{"formula": "BrGdTe", "sg": "Pmmn", "xc": "r2SCAN+rVV10", "electron effective mass [m_e]": 3.00}
{"formula": "CoHO₅PZn", "sg": "P-1", "xc": "r2SCAN+U", "hole mass (along b) [m_e]": 3.2}